{"compound": "Ta3Fe2Si", "space_group": "C2/m", "method": "r²SCAN", "ΔHf [eV atom⁻¹]": -0.3}
{"compound": "TlFeO2", "space_group": "R32", "method": "r2SCAN+U", "ΔHf [eV atom⁻¹]": -1.4}
{"compound": "Fe7CoRh6", "space_group": "R-3", "method": "r²SCAN", "ΔHf [eV atom⁻¹]": -0.2}
{"compound": "Fe2Al9", "space_group": "P2_1/c", "method": "r²SCAN", "ΔHf [eV atom⁻¹]": -0.1}
{"compound": "CaMg3Nb5", "space_group": "P4/nmm", "method": "r²SCAN", "ΔHf [eV atom⁻¹]": 0.0}
{"compound": "Sc4ZrN2", "space_group": "R-3m", "method": "r²SCAN", "ΔHf [eV atom⁻¹]": -1.2}
{"compound": "Li12La3As7", "space_group": "P1", "method": "r²SCAN", "ΔHf [eV atom⁻¹]": -1.1}
{"compound": "Fe5Si", "space_group": "P-3m1", "method": "r²SCAN", "ΔHf [eV atom⁻¹]": -0.2}
{"compound": "Mn2Te2Se", "space_group": "P-1", "method": "r2SCAN+rVV10", "ΔHf [eV atom⁻¹]": -0.6}
{"compound": "Mg2Hf3Ta2N8H2", "space_group": "P-3m1", "method": "r²SCAN", "ΔHf [eV atom⁻¹]": -1.4}
{"compound": "CaIr5Si3", "space_group": "P21/m", "method": "r²SCAN", "ΔHf [eV atom⁻¹]": -0.8}
{"compound": "Th4FeCoC4H2", "space_group": "Pmmm", "method": "r²SCAN", "ΔHf [eV atom⁻¹]": -0.4}